Task: estimate the r²SCAN result for rhombohedral gallium(III) oxide (Ga2O3) (space group R-3c) (corundum-type structure, in tension along [0001], other stresses relaxed) (remark: past the first instability in r2SCAN).
Answer: min. Ga-O distance at max. stress (neighbors defined at zero strain) 1.94 Å and longest Ga-O distance at maximum stress among pairs that are neighbours in the undeformed lattice 2.29 Å